Within DFT-r2SCAN, Nb3N2(10-11) in R-3c is found to have a surface formation energy of 2.48 J m⁻².
Within DFT-r2SCAN, Ba2MgO3(101) in Fddd (remark: perhaps lowered by a distortion) is found to have a surface formation energy of 0.30 J m⁻².
Within DFT-r2SCAN, the (001) surface of GdCoC in P42/mmc is found to have a surface formation energy of 1.99 J m⁻².
Within DFT-r2SCAN, the (310) surface of Hf4TiC5 in I4/m is found to have a surface formation energy of 1.83 J m⁻².